| compound | system | method | remark | E_ads before reaction (negative = bound) [eV] | reaction energy from separated reactants to separated products [eV] | energy change from separated reactants to products still adsorbed on the surface [eV] | energy of desorption of the gaseous product [eV] |
|---|---|---|---|---|---|---|---|
| α-quartz SiO₂(10-10) at a vicinal silanol density of 7.6 nm⁻² | reaction O-H* + InMe3 → O-InMe2* + CH4 (first ligand exchange), periodic surface cell, 1.31 nm² | ωB97M-V//r2SCAN+rVV10 | not checked against measurements | -0.78 | -2.07 | -2.26 | 0.20 |